Simulation summary

At the r2SCAN with HSE06 band edges level, titanium on the strontium site in SrTiSiO$_{5}$ (C2/c) (remark: further charges may be stable) shows a charge-state transition level (+2/+1) referenced to the VBM of 2.83 eV, a charge-state transition level (+2/+1) under the CBM of 1.70 eV, a charge-state transition level (+1/0) referenced to the VBM of 4.49 eV and a charge-state transition level (+1/0) under the CBM of 0.03 eV. According to HSE06, the oxygen self-interstitial in scheelite LuNbO$_{4}$ (I4$_{1}$/a) has a charge-state transition level (+2/0) referenced to the VBM of 0.93 eV, a charge-state transition level (+2/0) under the CBM of 4.42 eV, a charge-state transition level (0/-2) referenced to the VBM of 2.65 eV and a charge-state transition level (0/-2) under the CBM of 2.70 eV. At the r2SCAN with HSE06 band edges level, the antimony self-interstitial in PbSb2O6-type CaSb$_{2}$O$_{6}$ (remark: further charges may be stable) shows a charge-state transition level (+3/+1) referenced to the VBM of 2.42 eV and a charge-state transition level (+3/+1) under the CBM of 2.36 eV. According to PBE0, the fluorine-hydrogen pair (F$_\text{O}$–H$_\text{i}$) in ZrSiO$_{4}$ (I4$_{1}$/amd) has a complex binding energy (positive means attraction) for (F$_\text{O}$–H$_\text{i}$)$^{••}$ from F$_\text{O}^{•}$ + H$_\text{i}^{•}$ of -0.23 eV, a complex binding energy (positive means attraction) for (F$_\text{O}$–H$_\text{i}$)$^{×}$ from F$_\text{O}^{•}$ + H$_\text{i}$′ of 1.31 eV and a complex binding energy (positive means attraction) for (F$_\text{O}$–H$_\text{i}$)′ from F$_\text{O}^{×}$ + H$_\text{i}$′ of 1.09 eV. According to r2SCAN+rVV10 with HSE06 band edges, a nitrogen-on-selenium substitution in Ba$_{2}$SiSe$_{4}$ (P2$_{1}$/m) (site 4f at 0.01 0.51 0.28) (remark: further charges may be stable) has a zero-phonon line energy E$_{ZPL}$ for capture of an electron by the defect with charge 0 of 2.35 eV, a lattice reorganization energy λ (e⁻ capture, initial q = 0) of 0.79 eV, an average phonon energy for electron capture in charge state 0 of 33 meV, a lower-bound estimate of the Huang–Rhys parameter S for electron trapping in charge state 0 of 23.5, a configuration-coordinate crossing-point barrier for electron capture by the 0 charge state of 0.78 eV and an emission peak energy for radiative electron capture in charge state 0 of 1.56 eV. At the r2SCAN level, the (10$\bar{1}$1) face of Ba$_{3}$Ho$_{4}$O$_{9}$ (R32) (top layer O, then O and Ba, from the bulk band edges) (remark: 4f levels left out) shows an electron affinity (EA) of 0.95 eV. At the HSE06 level, Cl on O's site next to S on O's site in β-Ga2O3 (C2/m) shows a total magnetic moment in charge state +3 of 0 μB and a total magnetic moment in charge state +1 of 0 μB. According to HSE06, the fluorine self-interstitial in GaF$_{3}$ (R$\bar{3}$c) has a charge-state transition level (+1/0) referenced to the VBM of 1.52 eV, a charge-state transition level (+1/0) under the CBM of 6.23 eV, a charge-state transition level (0/-1) referenced to the VBM of 3.82 eV and a charge-state transition level (0/-1) under the CBM of 3.93 eV. At the r2SCAN level, the (001) face of BaBi$_{2}$B$_{4}$O$_{10}$ (P2$_{1}$/c) (top layer O, then BO$_{3}$, BiO, BaBi, O, B, 2 B, O, O, 2 O, 2 O, O, O, 2 B, B, O and BaBi$_{2}$O) shows a theoretical E$_{g}$(surface) of 3.92 eV. At the r2SCAN with HSE06 band edges level, a fluorine-on-sulfur substitution in Ag$_{3}$PS$_{4}$ (Pmn2$_{1}$) (site 4b at 0.22 0.66 0.57, in the growth that favours it most) shows a formation energy E$_{f}$ of the defect with charge +1 for a Fermi level at the top of the valence band of -0.12 eV, a formation energy E$_{f}$ of the defect with charge 0 for a Fermi level at the top of the valence band of 2.07 eV and a formation energy E$_{f}$ of the defect with charge -1 for a Fermi level at the top of the valence band of 3.04 eV. According to r2SCAN+rVV10, the (110) face of CsP$_{7}$ (Pbcm) (top layer P, then 3 P (out of 7 P), a half-occupied layer of P, 2 P, 2 P, a half-occupied layer of P, 4 P (out of 7 P) and 2 Cs) has a γ$_{surf}$ of 0.31 J/m^2. According to HSE06, Ga on Hf's site next to La on Hf's site in HfZrO4 (Pc) (an ordered alloy) (remark: the host may rearrange around Ga_Hf–La_Hf(+1); a lower state of Ga_Hf–La_Hf(+1) may be missing; shallow levels aren't counted) has a most positive stable charge state of 1 e. At the r2SCAN+rVV10 level, a self-trapped hole in Ba(OH)I (Pnma) shows a polaron binding energy of 0.57 eV, a trap level above the valence band edge of 1.69 eV, a lattice distortion energy of 1.12 eV and an activation energy for hopping of 0.13 eV. According to r2SCAN, a neutral oxygen vacancy in Hf$_{2}$ON$_{2}$ (I4/mmm) (O-rich) has an unrelaxed defect formation energy of 6.81 eV and a variation of the total magnetic moment of 0.0 μB. According to HSE06, the (10$\bar{1}$0) face of NdPO$_{4}$ (P6$_{2}$22) (top layer 2 O, then NdP, from the bulk band edges) (remark: 4f levels left out) has an electron affinity (EA) of 1.59 eV. According to r2SCAN, the (110) face of Ta$_{2}$Pt$_{3}$S$_{8}$ (Pbam) (top layer Pt, then S, S and Ta) has an outward relaxation of surface Pt atoms relative to the slab center of -0.10 Å. According to r2SCAN, a dilute Se solute in ScMnGe (P-62m) (remark: it replaces Ge) has a ΔH$_{soln}$ (at solute saturation) of 1.19 eV and a ΔV on adding the solute of -0.8 Å³ per solute atom. At the HSE06 level, molybdenum on the magnesium site in Ba$_{2}$MgMoO$_{6}$ (Fm$\bar{3}$m) (remark: further charges may be stable) shows a charge-state transition level (+4/+3) referenced to the VBM of 3.01 eV, a charge-state transition level (+4/+3) under the CBM of 0.44 eV, a charge-state transition level (+3/+1) referenced to the VBM of 3.21 eV and a charge-state transition level (+3/+1) under the CBM of 0.24 eV. At the r2SCAN level, the (001) face of Sc$_{5}$AsS$_{4}$ (Immm) (top layer a half-occupied layer of ScS, then ScS, ScS and ScS and, on the other side, top layer a half-occupied layer of ScS, then ScAs) shows an average surface energy of 1.02 J/m^2 and a mean surface stress (f$_{xx}$ + f$_{yy}$)/2 (tension positive) of 1.1 N/m. According to r2SCAN, a random alloy of Zr$_{2.625}$Rh$_{0.375}$N$_{4}$ (Pnma) has a volume of 12.1 Å3/atom. According to r2SCAN+rVV10 with HSE06 band edges, Ni on Sc's site in ScInSe2 (R3m) (in the growth that favours it most) (remark: further charges may be stable) has a formation energy with the Fermi level at midgap of 1.62 eV. At the r2SCAN level, a neutral barium vacancy in Ba$_{2}$ZnO$_{3}$ (C2/c) (site 8f at 0.23 0.21 0.35, Ba-rich) shows an unrelaxed defect formation energy of 8.67 eV and a variation of the total magnetic moment of 2 μB. At the r2SCAN+rVV10 level, ZnSb2F8 (C2/m) shows an area-normalized exfoliation energy of 23.7 meV/Å², a per-atom exfoliation energy of 69 meV per atom, an exfoliation energy without layer relaxation of 29.1 meV/Å² and an ionisation energy I of the free-standing layer of 6.80 eV. At the r2SCAN level, the (0001) face of Cu$_{2}$Cr$_{3}$TaS$_{8}$ (R$\bar{3}$m) (top layer a half-occupied layer of S, then S) shows a work function Φ of 6.04 eV. At the r2SCAN level, a dilute fluorine-on-phosphorus substitution in MgPd$_{5}$P (P4/mmm) (remark: with a chemical potential of -2.25 eV for the replaced atom) shows a solution enthalpy referenced to the pure solute element of -0.30 eV. At the DD-RSH-CAM level, an indium-on-cadmium substitution in CdZnS$_{2}$ (Pmc2$_{1}$) (remark: further charges may be stable) shows a charge-state transition level (+1/0) referenced to the VBM of 3.22 eV and a charge-state transition level (+1/0) under the CBM of 0.03 eV. At the r2SCAN+U+rVV10 level, the (100) face of Mn(SO$_{4}$)$_{2}$ (C2/m) (top layer O, then S, O and 2 O) shows a γ$_{surf}$ of 0.16 J/m^2. According to r2SCAN+rVV10 with HSE06 band edges, an indium-on-cadmium substitution in Cd$_{4}$TeSe$_{3}$ (R3m) (site 3a at 0 0 0, in the growth that favours it most) has a formation energy with the Fermi level at midgap of -0.31 eV. According to HSE06, the (20$\bar{1}$) face of AsTeSe (C2/m) (top layer Se, then Te, from the bulk band edges) has an electron affinity (EA) of 4.10 eV. At the r2SCAN+rVV10 level, the (0001) face of Y$_{3}$As$_{2}$Te (P$\bar{3}$m1) (top layer a half-occupied layer of Te, then Y) shows an outward relaxation of surface Te atoms relative to the slab center of -0.04 Å. At the HSE06 level, the (10$\bar{1}$2) face of InMoO$_{4}$ (P$\bar{3}$m1) (top layer O, then O, from the bulk band edges) shows an E$_{vac}$ − E$_{VBM}$ of 7.43 eV. According to r2SCAN+rVV10, the (010) face of Ba$_{12}$FeSi$_{3}$S$_{20}$ (Pm) (top layer 2 Ba, then 2 S, from the bulk band edges) has an electron affinity (EA) of 2.90 eV.